Calculated properties

Calculations on MgTiIrAl in F$\bar{4}$3m, No. 216 with HSE06 hybrid DFT yield a unit-cell parameter a of 6.196 Å.
With r2SCAN meta-GGA, we obtain for a Cd$_{\mathrm{Zn}}$ center (14-fold site) in NbCu$_2$Zn$_3$ in P4/mmm, No. 123 (1/12 substitution) a unit-cell parameter a of 2.868 Å, a cell parameter along the c axis of 10.10 Å, an average distance from the impurity site to the 14 nearest atoms of 2.776 Å and a volumetric strain based on volume per atom of 2.045 %.
With r2SCAN meta-GGA, we obtain for a Fe$_{\mathrm{Cr}}$ center in TaWCr$_2$ in Fm$\bar{3}$m, No. 225 (1/16 substitution) a unit-cell parameter a of 6.081 Å, an average distance from the impurity site to the 8 nearest atoms of 2.635 Å and a volumetric strain based on volume per atom of -0.278 %.
Calculations on CoAu$_2$AgIn in P3m1, No. 156 with DFT (PBEsol) yield a unit-cell parameter a of 4.337 Å and a cell parameter along the c axis of 5.510 Å.
With r2SCAN meta-GGA, we obtain for a Se$_{\mathrm{Sb}}$ center (site 4 of 4) in InGa$_5$Sb$_6$ in R3, No. 146 (1/24 substitution) a unit-cell parameter a of 7.585 Å, a cell parameter along the c axis of 21.57 Å, an average distance from the impurity site to the 4 nearest atoms of 2.662 Å and a volumetric strain based on volume per atom of 0.203 %.
With DFT (PBEsol), we obtain for a (11-20) film of BaAuGa$_2$ (~9 Å thick, indexed on the ordered crystal's axes) a unit-cell parameter a of 6.478 Å, a b-axis lattice constant of 7.605 Å, a mean nearest-neighbour distance of 2.789 Å and an out-of-plane distance between the outermost atoms of 7.061 Å.
With r²SCAN+D3(BJ), we obtain for TiMoSe$_4$ in C2/m, No. 12 a unit-cell parameter a of 26.20 Å, a b-axis lattice constant of 3.361 Å, a cell parameter along the c axis of 5.905 Å, a density of 6.027 g/cc, a mean nearest-neighbour distance of 2.528 Å and a ∠(a, c) of the conventional cell of 102.9 °.
With r2SCAN meta-GGA, we obtain for Sc2HfPd9 in P4/mmm a unit-cell parameter a of 3.974 Å and a cell parameter along the c axis of 11.97 Å.
With DFT (PBEsol), we obtain for BaSrTiNbO$_6$ in F$\bar{4}$3m, No. 216 a unit-cell parameter a of 7.984 Å.
Calculations on a Se$_{\mathrm{S}}$ center in Sr$_2$SnO$_2$S$_2$ in C2/m, No. 12 (1/8 substitution) with r2SCAN meta-GGA yield a unit-cell parameter a of 12.14 Å, a b-axis lattice constant of 3.846 Å, a cell parameter along the c axis of 7.061 Å, an average distance from the impurity site to the 2 nearest atoms of 2.765 Å and a volumetric strain based on volume per atom of 1.040 %.
Calculations on Sc$_2$InAlN$_4$ in Cmmm, No. 65 with r2SCAN meta-GGA yield a unit-cell parameter a of 6.285 Å, a b-axis lattice constant of 8.916 Å and a cell parameter along the c axis of 3.124 Å.
Calculations on a Rh$_{\mathrm{Ru}}$ center in double perovskite NaLa$_2$RuO$_6$ (1/4 substitution) with r2SCAN meta-GGA (remark: not the ground state; doubtful) yield a unit-cell parameter a of 5.596 Å, a b-axis lattice constant of 5.925 Å, a cell parameter along the c axis of 9.737 Å, an average distance from the impurity site to the 6 nearest atoms of 1.963 Å and a volumetric strain based on volume per atom of -0.087 %.
With r2SCAN meta-GGA, we obtain for MgLa2SiO6 in I4/m a unit-cell parameter a of 5.370 Å and a cell parameter along the c axis of 7.644 Å.
Calculations on a Cu$_{\mathrm{Ni}}$ center (site 1 of 5) in Fe$_3$CoNi$_{12}$ in P4/mmm, No. 123 (4.17% Cu doping) with r2SCAN meta-GGA yield a unit-cell parameter a of 3.509 Å, a cell parameter along the c axis of 14.06 Å, an average distance from the impurity site to the 12 nearest atoms of 2.491 Å and a volumetric strain based on volume per atom of 0.276 %.
Calculations on a Se$_{\mathrm{As}}$ center in K$_2$CaMgAs$_2$ in P$\bar{4}$m2, No. 115 (1/8 substitution) with r2SCAN meta-GGA yield a unit-cell parameter a of 4.829 Å, a cell parameter along the c axis of 7.846 Å, an average distance from the impurity site to the 4 nearest atoms of 2.973 Å and a volumetric strain based on volume per atom of 2.205 %.
Calculations on a Sb$_{\mathrm{Sn}}$ center (site 3 of 3) in Cu$_4$Sn$_3$Bi in Pmm2, No. 25 (16.7% Sb doping) with r2SCAN meta-GGA yield a unit-cell parameter a of 4.201 Å, a b-axis lattice constant of 5.068 Å, a cell parameter along the c axis of 7.296 Å, an average distance from the impurity site to the 6 nearest atoms of 2.693 Å and a volumetric strain based on volume per atom of 0.366 %.
With r2SCAN meta-GGA, we obtain for Au$_2$SnTiTe$_4$ in Fmm2, No. 42 a unit-cell parameter a of 8.950 Å, a b-axis lattice constant of 9.595 Å, a cell parameter along the c axis of 12.22 Å, a density of 6.780 g/cc, a mean nearest-neighbour distance of 2.699 Å and a mean interatomic distance between gold and its 4 nearest neighbouring atoms of 2.762 Å.
Calculations on K$_8$Y$_4$Sb$_4$Se$_{15}$I in Cm, No. 8 with r2SCAN meta-GGA yield a unit-cell parameter a of 14.73 Å, a b-axis lattice constant of 17.30 Å and a cell parameter along the c axis of 9.019 Å.
Calculations on Cs$_2$MnCl$_6$ in Fm$\bar{3}$m, No. 225 with r2SCAN meta-GGA yield a unit-cell parameter a of 10.28 Å. In experiments on it, a = 10.17 Å (K2PtCl6 type, X-ray powder diffraction).
Calculations on LiHTe in Pmc2$_1$, No. 26 with DFT (PBEsol) yield a unit-cell parameter a of 6.781 Å, a b-axis lattice constant of 4.445 Å, a cell parameter along the c axis of 8.886 Å, a density of 3.362 g/cc, a mean nearest-neighbour distance of 2.055 Å and a smallest interatomic separation of 1.684 Å.
With r2SCAN meta-GGA, we obtain for Zr$_3$VC$_2$ in P6$_3$/mmc, No. 194 (remark: not the ground state) a unit-cell parameter a of 3.303 Å and a cell parameter along the c axis of 19.81 Å.
With r2SCAN meta-GGA, we obtain for HfZr$_6$C$_2$N$_5$ in Imm2, No. 44 a unit-cell parameter a of 3.264 Å, a b-axis lattice constant of 4.606 Å and a cell parameter along the c axis of 22.87 Å.
With HSE06 hybrid DFT, we obtain for Rb$_2$AgCl$_7$ in C2/m, No. 12 a unit-cell parameter a of 11.54 Å, a b-axis lattice constant of 6.990 Å, a cell parameter along the c axis of 9.029 Å, a density of 2.686 g/cc, a mean nearest-neighbour distance of 2.512 Å and a ∠(a, c) of the conventional cell of 116.6 °.
With r2SCAN meta-GGA, we obtain for CoRuP$_2$ in P2$_1$/m, No. 11 a unit-cell parameter a of 5.194 Å, a b-axis lattice constant of 3.329 Å, a cell parameter along the c axis of 5.798 Å, a density of 7.352 g/cc, a mean nearest-neighbour distance of 2.259 Å and a ∠(a, c) of the conventional cell of 90.06 °.
With r²SCAN+D3(BJ), we obtain for a Bi$_{\mathrm{Sb}}$ center in CdSb$_2$Se$_4$ in C2/m, No. 12 (1/12 substitution) a unit-cell parameter a of 13.49 Å, a b-axis lattice constant of 4.033 Å, an average distance from the impurity site to the 6 nearest atoms of 2.972 Å and a volumetric strain based on volume per atom of 0.022 %.
Calculations on Al$_2$GeTe in I$\bar{4}$2d, No. 122 with r2SCAN meta-GGA yield a unit-cell parameter a of 5.981 Å and a cell parameter along the c axis of 11.96 Å.
Calculations on a P$_{\mathrm{O}}$ center (next to 2 Ta) in Ba$_2$TaRuO$_6$ in P4/mmm, No. 123 (1/24 substitution) with r2SCAN meta-GGA yield a unit-cell parameter a of 5.743 Å, a cell parameter along the c axis of 4.192 Å, an average distance from the impurity site to the 2 nearest atoms of 2.283 Å and a volumetric strain based on volume per atom of 3.186 %.
With DFT (PBEsol), we obtain for an Al$_{\mathrm{Hf}}$ center in rocksalt HfC in Fm$\bar{3}$m, No. 225 (1/16 substitution) a unit-cell parameter a of 4.593 Å, an average distance from the impurity site to the 6 nearest atoms of 2.282 Å and a volumetric strain based on volume per atom of -0.915 %.
Calculations on MoRu5Al4 in P4/mmm with r2SCAN meta-GGA yield a unit-cell parameter a of 2.989 Å and a cell parameter along the c axis of 15.18 Å.
Calculations on SrIrZn$_2$ in P6$_3$/mmc, No. 194 with r2SCAN meta-GGA yield a unit-cell parameter a of 4.311 Å and a cell parameter along the c axis of 10.69 Å.
Calculations on Si substituting for As in Al2PAs in P-6m2 (1 in 9) with r2SCAN meta-GGA yield a unit-cell parameter a of 3.653 Å, a cell parameter along the c axis of 5.885 Å, an average distance from the impurity site to the 6 nearest atoms of 2.583 Å and a volumetric strain based on volume per atom of -0.028 %.
Calculations on a Zn$_{\mathrm{Mg}}$ center (site 5 of 5) in Mg$_5$In in C2, No. 5 (1/50 substitution) with r2SCAN meta-GGA yield a unit-cell parameter a of 3.231 Å, a b-axis lattice constant of 16.34 Å, a cell parameter along the c axis of 5.099 Å, an average distance from the impurity site to the 12 nearest atoms of 3.120 Å and a volumetric strain based on volume per atom of -0.654 %.